formula & case & functional & remark & result \\
\hline
(101)-oriented α-cristobalite SiO$_{2}$ with a single-silanol surface concentration of 4.9 × 10¹⁴ cm⁻² & O atom (in C6H20HfN3O3Sn; bonded to Sn and Hf; accepting an H bond from O) of the adsorbed product of the step Hf-O-H* + Sn(NMe2)4 → Hf-O-Sn(NMe2)3* + HNMe2 (earlier: HfCl4 binds at O-H and loses Cl as HCl, then H2O replaces the grafted group's Cl with OH, releasing HCl (three times)), coverage 0.61 per nm² & r2SCAN ΔSCF on r2SCAN+rVV10 geometries & its lab check passed, but had no case like this; the product may have lower forms & core-level O 1s binding energy (from the vacuum level of the adsorbate-free surface, calibrated to one measured line) 535.82 eV; core-level O 1s binding-energy shift (relative to the substrate's own line) -2.15 eV; initial-state part of the O 1s shift (relative to the substrate's own line) -0.83 eV; final-state (screening) part of the O 1s shift (relative to the substrate's own line) -1.32 eV \\
hydroxylated ($\bar{1}$11) face of monoclinic-phase HfO$_{2}$ bearing 2.3 terminal and 2.3 bridging OH groups per square nanometer & surface O atom (bonded to 2 H and Hf; donating an H bond to O; 0.1 Å above the adsorbate-free surface's top heavy atom) beside intact adsorbed ZrCl4, coverage 0.76 per nm² & HSE06 ΔSCF on r2SCAN+rVV10 geometries & its lab check passed, but had no case like this; at best metastable, as a reacted form is lower; a bond of the surface opens & core-level O 1s binding energy (from the vacuum level of the adsorbate-free surface, calibrated to one measured line) 538.87 eV; core-level O 1s binding-energy shift (relative to the substrate's own line) 3.68 eV \\